Crystal, Space group, Theory, Result
KMgSb, P4/nmm, r2SCAN+rVV10, elastic constant C11 60.9 GPa; elastic constant C12 7.8 GPa; elastic constant C13 15.6 GPa; elastic constant C33 41.9 GPa; elastic constant C44 11.5 GPa; elastic constant C66 21.9 GPa
Ca2Mn(PO4)2·2H2O, P-1, r2SCAN+U, elastic constant C44 31.6 GPa; elastic constant C55 39.3 GPa; elastic constant C66 52.4 GPa; elastic constant C14 6.6 GPa; elastic constant C15 3.3 GPa; elastic constant C16 -5.7 GPa
BiMnSe2I, C2/m, r2SCAN+rVV10, elastic constant C11 61.6 GPa; elastic constant C12 30.9 GPa; elastic constant C13 20.1 GPa; elastic constant C22 82.3 GPa; elastic constant C23 25.0 GPa; elastic constant C33 61.8 GPa
Y2As, Pnma, r2SCAN+rVV10, elastic constant C11 117 GPa; elastic constant C12 48.0 GPa; elastic constant C13 53.0 GPa; elastic constant C22 134 GPa; elastic constant C23 27.9 GPa; elastic constant C33 89.0 GPa
La2Pd3P4, P-4m2, r2SCAN meta-GGA, elastic constant C11 186 GPa; elastic constant C12 75.5 GPa; elastic constant C13 87.1 GPa; elastic constant C33 183 GPa; elastic constant C44 69.2 GPa; elastic constant C66 50.6 GPa
LaSe2F, P-1, r2SCAN meta-GGA, elastic constant C11 101 GPa; elastic constant C12 27.2 GPa; elastic constant C13 33.3 GPa; elastic constant C22 83.2 GPa; elastic constant C23 10.5 GPa; elastic constant C33 127 GPa
Cu3Zn7, C2/m, r2SCAN meta-GGA, elastic constant C11 198 GPa; elastic constant C12 103 GPa; elastic constant C13 57.3 GPa; elastic constant C22 146 GPa; elastic constant C23 109 GPa; elastic constant C33 197 GPa
Fe3Pd13, Amm2, r2SCAN meta-GGA, elastic constant C11 234 GPa; elastic constant C12 170 GPa; elastic constant C13 148 GPa; elastic constant C22 229 GPa; elastic constant C23 156 GPa; elastic constant C33 229 GPa
CaMgAuIn, Amm2, r2SCAN meta-GGA, elastic constant C44 28.4 GPa; elastic constant C55 23.4 GPa; elastic constant C66 47.5 GPa
chalcopyrite ZnSnN2, -, r2SCAN meta-GGA, elastic constant C11 194 GPa; elastic constant C12 126 GPa; elastic constant C13 127 GPa; elastic constant C33 216 GPa; elastic constant C44 104 GPa; elastic constant C66 101 GPa
Ba6Y2Co4O15, P2/c, r2SCAN+U, elastic constant C46 2.9 GPa
ordered LaTe0.25Se0.25S0.5, P2/m, r2SCAN+rVV10, elastic constant C46 28.7 GPa
C16H24Mn2N2O10, P-1, r2SCAN+rVV10, elastic constant C24 2.4 GPa; elastic constant C25 3.5 GPa; elastic constant C26 -6.9 GPa; elastic constant C34 7.1 GPa; elastic constant C35 5.9 GPa; elastic constant C36 4.0 GPa
ScHfRhGa, P4mm, r2SCAN meta-GGA, elastic constant C11 161 GPa; elastic constant C12 118 GPa; elastic constant C13 88.7 GPa; elastic constant C33 158 GPa; elastic constant C44 55.2 GPa; elastic constant C66 57.8 GPa
VMnAs2, Pnnm, r2SCAN meta-GGA, elastic constant C11 131 GPa; elastic constant C12 38.3 GPa; elastic constant C13 51.4 GPa; elastic constant C22 150 GPa; elastic constant C23 56.1 GPa; elastic constant C33 151 GPa
BaAgSn3, I4mm, r2SCAN meta-GGA, elastic constant C11 66.4 GPa; elastic constant C12 44.8 GPa; elastic constant C13 35.9 GPa; elastic constant C33 76.7 GPa; elastic constant C44 27.2 GPa; elastic constant C66 17.6 GPa